{"formula": "NF3 adsorbed on W(110), with half a layer of O in threefold hollows (2×1)", "case": "coverage 0.88 per nm², reacted: split into N (on W) and 3 × F (on W), 3 F-N bonds opened", "xc": "r2SCAN+rVV10", "remark": "not checked against measurements; other products may be lower", "energy change on reactive adsorption of the gas-phase molecule (negative if exothermic) [eV]": -10.64}
{"formula": "adsorbed WF6 on 4H-SiC(000-1):H with every surface C site bearing one H", "case": "coverage 1.02 per nm², intact", "xc": "r2SCAN+rVV10", "remark": "the gap nearly closes, so it's sensitive to the cell and method", "net Bader charge of the adsorbate [e]": -0.27, "E_vac(after adsorption) − E_vac(before adsorption) [eV]": 1.15, "adsorbate spin magnetic moment from Hirshfeld partitioning (absolute value) [Bohr magnetons]": 0.26}